compound; symmetry; system; method; result
YGaN2; P-4m2; under 7.5 GPa pressure; HSE06 hybrid DFT; calculated direct band gap 3.027 eV
cubic aluminum arsenide; -; ε_[001] = -0.5%, uniaxial; PBE+D3(BJ); "harmonic mean of the directional hole effective masses 0.239 m₀; strain energy per atom 0.132 meV/atom; σ_uniaxial (tensile > 0) -0.366 GPa"